- GaAlN<sub>2</sub> [#156]: HSE06@PBE calculated direct gap E<sub>g</sub>,dir 4.220 eV
- arsenic(III) selenide [#12], 2D sheet, 1-layer slab: LDA calculated direct gap E<sub>g</sub>,dir 0.820 eV [lab value: bulk As2Se3 (phase not stated): smallest direct gap = 2.0 eV (single crystal, 300 K, optical absorption)]
- SnSSe [#10], 2D sheet, 1-layer slab: PBE+D3(BJ) calculated direct gap E<sub>g</sub>,dir 0.968 eV
- rock-salt barium monoselenide [#225], (001) face, t<sub>film</sub> = 16.7 Å: PBE0@PBE calculated direct gap E<sub>g</sub>,dir 3.488 eV [lab value: bulk BaSe (NaCl type, Fm-3m): smallest direct gap = 3.66 eV (single crystal, 2 K, direct gap at X point)]
- KLiAu2S2 [Amm2]: PBEsol (remark: doubtful: the cell's symmetry or starting geometry may have kept it from a lower structure) calculated direct gap E<sub>g</sub>,dir 2.059 eV
- tungsten trisulphide [#130]: HSE06@PBE calculated direct gap E<sub>g</sub>,dir 1.399 eV
- CdZnTe<sub>2</sub> [#122], (110) face, t<sub>film</sub> = 8.9 Å: HSE06 calculated direct gap E<sub>g</sub>,dir 2.478 eV
- 6H-ZnS [P63mc], (10-10) surface, 10.9 Å film: LAK calculated direct gap E<sub>g</sub>,dir 1.662 eV [lab value: bulk ZnS (6H, P63mc): band gap = 3.84 eV]